First-principles data

BN (space group P6$_{3}$mc), wurtzite phase, under pure shear stress on the (0001) plane in the [2$\bar{1}$$\bar{1}$0] direction by DFT-r2SCAN → distance between the B-N neighbours that the load stretches most (at 17.5% shear strain) 1.611 Å, distance between the B-N neighbours that the load stretches most (at 21% shear strain) 1.627 Å, distance between the B-N neighbours that the load stretches most (at 24.5% shear strain) 1.648 Å, distance between the B-N neighbours that the load stretches most (at 28% shear strain) 1.697 Å, distance between the B-N neighbours that the load stretches most (at 28.4% shear strain) 1.712 Å